ordered CdSe₀.₅Te₀.₅ (space group P3m1), under biaxial strain of +3% in the (0001) plane by GGA-PBE => energy relative to the unstrained cell 12.53 meV/atom, mean in-plane stress, positive in tension 1.948 GPa